Calculated properties

* clean Mo(110), reacted CF2 (split into CF (on Mo) and F (on Mo)), adsorbed at an areal density of 0.89/nm²: r²SCAN on r²SCAN+rVV10 geometries (remark: other products may be lower) work function of the adsorbate-covered surface 4.85 eV
* bare Ir(111), adsorbed atomic Cl, coverage 0.98 per nm²: r²SCAN on r²SCAN+rVV10 geometries work function of the adsorbate-covered surface 5.37 eV
* clean Cu(111), reacted CCl4 (split into CCl2 (on Cu) and 2 × Cl (on Cu)), adsorbed at an areal density of 1.14/nm²: r²SCAN on r²SCAN+rVV10 geometries (remark: other products may be lower) work function of the adsorbate-covered surface 5.17 eV
* Si-terminated bare CoSi2(111) surface (outermost trilayer Si-Co-Si), intact adsorbed N2O, adsorbed at an areal density of 0.91/nm²: r²SCAN on r²SCAN+rVV10 geometries (remark: at best metastable, as a reacted form is lower) work function of the adsorbate-covered surface 5.43 eV
* clean Al(111), reacted InMe3 (split into C2H6In (on Al) and CH3 (on Al)), adsorbed at an areal density of 0.91/nm²: r²SCAN on r²SCAN+rVV10 geometries (remark: other products may be lower) work function of the adsorbate-covered surface 4.12 eV
* pristine RuAl (110) facet, intact adsorbed SiMe4, adsorbed at an areal density of 1.00/nm²: r²SCAN on r²SCAN+rVV10 geometries work function of the adsorbate-covered surface 4.05 eV
* clean Ru(0001), reacted N2O (split into N2 (on Ru) and O (on Ru)), adsorbed at an areal density of 0.99/nm²: r²SCAN on r²SCAN+rVV10 geometries (remark: other products may be lower) work function of the adsorbate-covered surface 5.13 eV
* clean Rh(111), reacted H2O2 (split into O (on Rh) and H2O (on Rh)), adsorbed at an areal density of 1.01/nm²: r²SCAN on r²SCAN+rVV10 geometries (remark: other products may be lower) work function of the adsorbate-covered surface 4.76 eV